Calculated properties

[DFT (r2SCAN)] Ga dangling bond (backed by three As) with Ge in place of the Ga near the interface of Al2O3 on In0.5Ga0.5As(110), 0.8 Å into In0.5Ga0.5As from interface 2, the lower-side (110) In0.5Ga0.5As–Al2O3 interface (remark: one site in one model; one charge is only metastable; the same calculation in HSE06 missed its lab check): transition level above valence band of In0.5Ga0.5As (+2/+1) = -0.23 eV, transition level above valence band of In0.5Ga0.5As (+1/0) = -0.01 eV